LaAcF6 [Pmmn] by r2SCAN+rVV10 → volume 14.3 Å³ per atom
graţianite (Bi2MnS4) by r2SCAN → largest atomic moment 4.34 μB, magnetisation 0.00 T, lead of parallel spins over the best other order -14 meV per magnetic atom